PBEsol run on orthorhombic barium hydride (space group Pnma), (010) slab, 6.2 Å film finished: IP = 3.56 eV
PBEsol run on copper, (0001) thin film, about 10 Å thick finished: mean density of states in a window of roughly ±0.2 eV centred on EF = 0.356 states/eV per atom
LDA run on ZrTiSi2 (space group Pmn21), (100) surface, 5.6 Å film (remark: doubtful: it includes the strain energy of another functional's geometry) finished: γ_surf = 2.16 J m-2
r2SCAN run on Au5Cd8 (space group I-43m), neutral Au interstitial, 26-atom cell (remark: doubtful) finished: mean density of states in a window of roughly ±0.4 eV centred on EF = 0.212 states/eV per atom
PBE run on TaAg3 (space group Pm-3m) finished: E_form = 0.65 eV/atom
PBEsol run on orthorhombic PbGeSSe (space group Pmn21), (100) slab, 8.0 Å film finished: average distance from each atom to its closest neighbor = 2.581 Å, slab thickness between the outermost nuclei = 6.295 Å, min. internuclear distance = 2.387 Å
PBE run on monoclinic NbSnS4 (space group P2/m) finished: mean density of states in a window of roughly ±0.2 eV centred on EF = 0.437 states/eV per atom
PBEsol run on rhombohedral ordered Ga0.5Al0.5N (space group R3m), Pb_Al, 1 in 7 finished: substitutional energy = 5.92 eV
PBEsol run on tetragonal silver(I,III) oxide (space group P42/mmc), N_O, 6.25% N finished: mean density of states in a window of roughly ±0.4 eV centred on EF = 0.468 states/eV per atom
PBEsol run on SiTiN2 (space group R-3m), (11-20) surface, 8.3 Å film finished: work function Φ = 4.23 eV
PBEsol run on Ca3CdN2I2 (space group Cmm2) finished: E_form = -0.87 eV/atom
PBE+D3(BJ) run on Bi4AsTe4Cl (space group C2/m) finished: E_form = -0.25 eV/atom
PBE run on tetragonal Hf2Cd (space group I4/mmm), (001) slab, 6.9 Å film finished: average distance from each atom to its closest neighbor = 3.099 Å, slab thickness between the outermost nuclei = 4.416 Å, min. internuclear distance = 3.099 Å
PBE run on rhombohedral IGZO (space group R3m), (11-20) slab, 5.0 Å film finished: average distance from each atom to its closest neighbor = 1.953 Å, slab thickness between the outermost nuclei = 3.597 Å, min. internuclear distance = 1.854 Å
PBEsol run on anatase-type ZrO2 (space group I41/amd), (110) surface, 7.1 Å film finished: IP = 5.90 eV
r2SCAN run on MgS, (001) film, about 10 Å thick finished: calculated direct band gap = 4.038 eV
revPBE run on orthorhombic V2NbTa2C5 (space group Immm) finished: mean density of states in a window of roughly ±0.2 eV centred on EF = 0.440 states/eV per atom
r2SCAN+D3(BJ) run on InGaAlAs3 (space group Imm2) finished: calculated direct band gap = 1.057 eV
r2SCAN run on alpha-cristobalite-like carbon dioxide, (100) slab, 6.0 Å film finished: average distance from each atom to its closest neighbor = 1.284 Å, slab thickness between the outermost nuclei = 5.314 Å, min. internuclear distance = 1.179 Å
rVV10 run on triclinic ordered Sn0.5Ge0.5Bi2Te4 (space group P-1), 2D slab, 1 layer finished: average distance from each atom to its closest neighbor = 3.098 Å, out-of-plane distance between the outermost atoms = 11.36 Å, lattice parameter along the a axis = 4.441 Å, b = 7.705 Å
PBEsol run on rhombohedral ordered Cd0.5Zn0.5Se0.5Te0.5 (space group R3m) finished: calculated direct band gap = 0.520 eV
r2SCAN+D4 run on trigonal ordered In0.5Ga0.5As (space group P3m1), (11-20) slab, 4.2 Å film (remark: doubtful: it includes the strain energy of another functional's geometry) finished: γ_surf = 0.52 J m-2
PBE run on δ-TiH2 (space group Fm-3m), (111) surface, 12.8 Å film finished: mean density of states in a window of roughly ±0.2 eV centred on EF = 0.715 states/eV per atom
MACE-MPA-0 (machine-learned potential) run on Zr4PtZn (space group C2/m) finished: E_form = -0.46 eV/atom